Simulation summary

compound; symmetry; system; functional; remark; result
a free-standing (101) film of 3 cation layers cut from tetragonal (P42/nmc) ZrO2; -; indexed on a 3.6 × 3.6 × 5.2 Å cell, with 4 H2O taken up on each face per 45 Å² cell; r2SCAN+rVV10; this method missed its lab check; "surface energy σ (mean of both faces, relative to the crystal and free H2O at 0 K) -0.3 J m-2; adsorption energy per H2O relative to the bare film (negative if favorable) -1.243 eV"
freestanding Hf0.5Zr0.5O2 membrane with (100) faces and 6 cation layers, derived from the polar oIII polymorph (Pca2_1); -; polar direction c, Hf/Zr/Hf/Zr plane sequence, each surface loses 1 O and gains as many NH per 26 Å² cell; one-shot HSE06 on r2SCAN+rVV10 orbitals and geometries; not checked against measurements; "surface energy σ (mean of both faces, relative to the crystal and free NH3 and H2O at 0 K) 2.1 J m-2; E_form referenced to monoclinic P21/c bulk and free molecular NH3 and H2O at 0 K 621.5 meV per cation; bulk energy of the parent phase with respect to monoclinic P21/c bulk 66.1 meV per cation; E_sub per O replaced by NH (referenced to the clean slab, NH3 consumed, H2O formed, negative if favored) 1.022 eV"
free-standing (111) slab of nonpolar orthorhombic (Pbcn) HfO2 with 4 cation layers; -; indexed with a = 4.9 Å, b = 5.7 Å, c = 5.2 Å, no adsorbates; one-shot HSE06 on r2SCAN+rVV10 orbitals and geometries; "not checked against measurements; it may have no barrier to the lower form; only metastable"; "surface energy σ (mean of both faces) 1.4 J m-2; total energy relative to the bulk m-phase (P21/c) 575.3 meV per cation"
Rh2Si; #62; (012) facet, outer planes as cut: Rh/Rh/Si/Si at depths of 0.0/0.1/0.3/0.5 Å, axes: 5.5 × 3.9 × 7.4 Å; optB88-vdW//rev-vdW-DF2; not checked against measurements; surface energy σ 2.2 J m-2
a free-standing (0001) film of 5 cation layers cut from layered hexagonal (P63/mmc) AlN; -; indexed on a 3.3 × 3.3 × 4.1 Å cell, bare; one-shot HSE06 on r2SCAN+rVV10 orbitals and geometries; not checked against measurements; "surface energy σ (mean of both faces) 0.9 J m-2; E_rel (ref. bulk WZ, P63mc) 434.6 meV per cation; energy of the crystal that it was cut from relative to the bulk wurtzite (P63mc) phase 227.3 meV per cation"
a free-standing (001) film of 6 cation layers cut from β (C2/m) Ga2O3; -; indexed on a 12.2 × 3.0 × 5.8 Å cell, 2×1 cell, with 2 × (O replaced by 2 F) on each face per 37 Å² cell; r2SCAN on r2SCAN+rVV10 geometries; not checked against measurements; "surface energy σ (mean of both faces, relative to the crystal and free HF and H2O at 0 K) -0.3 J m-2; energy relative to the bulk β (C2/m) phase and free HF and H2O at 0 K -64.9 meV per cation; surface reaction energy for HF on the bare film, per O swapped for 2 F with H2O eliminated (negative if downhill) -2.265 eV; magnitude of the vacuum potential step across the slab 0.00 eV"
6-cation-layer rutile (P42/mnm) SnO2(100) slab in vacuum; -; 2×1 periodicity, 2 × (oxygen exchanged for NH) on each of the two faces per 30 Å² cell; one-shot HSE06 on r2SCAN+rVV10 orbitals and geometries; not checked against measurements; "surface energy σ (mean of both faces, relative to the crystal and free NH3 and H2O at 0 K) 1.7 J m-2; energy relative to the bulk rutile (P42/mnm) phase and free NH3 and H2O at 0 K 535.7 meV per cation; E_sub per O replaced by NH (referenced to the clean slab, NH3 consumed, H2O formed, negative if favored) 0.333 eV"
MoSi2; #139; (110) facet, axes: 3.2 × 3.2 × 7.9 Å; r2SCAN+rVV10//rev-vdW-DF2; not checked against measurements; surface energy σ 2.6 J m-2
a free-standing (110) film of 6 cation layers cut from α-PbO2-type (Pbcn) TiO2; -; indexed on a 4.5 × 5.5 × 4.9 Å cell, bare; one-shot HSE06 on r2SCAN+rVV10 orbitals and geometries; not checked against measurements; surface energy σ (mean of both faces) 1.0 J m-2
a free-standing (101) film of 3 cation layers cut from rutile (P42/mnm) GeO2; -; bare; r2SCAN on r2SCAN+rVV10 geometries; "not checked against measurements; it may have no barrier to the lower form; only metastable"; "surface energy σ (mean of both faces) 1.8 J m-2; total energy referenced to the bulk rutile structure (space group P42/mnm) 870.1 meV per cation; magnitude of the vacuum potential step across the slab 0.00 eV"
8-cation-layer free-standing (100) slab of NaCl-type MgO (Fm-3m); -; 2×2 cell, with 2 × (O replaced by 2 F) on each face per 35 Å² cell; one-shot HSE06 on r2SCAN+rVV10 orbitals and geometries; not checked against measurements; "surface energy σ (mean of both faces, relative to the crystal and free HF and H2O at 0 K) -0.6 J m-2; energy relative to the bulk rock salt (Fm-3m) phase and free HF and H2O at 0 K -84.6 meV per cation; surface reaction energy for HF on the bare film, per O swapped for 2 F with H2O eliminated (negative if downhill) -1.749 eV; ionisation potential shift relative to the clean slab (measured from the bulk valence band maximum, averaged over the two faces) 1.04 eV"
VSi2; #180; (10-11) facet, outer planes as cut: Si2/Si/VSi/V at depths of 0.0/0.6/1.1/1.7 Å; optB88-vdW//rev-vdW-DF2; not checked against measurements; surface energy σ (at mid-range chemical potentials) 2.1 J m-2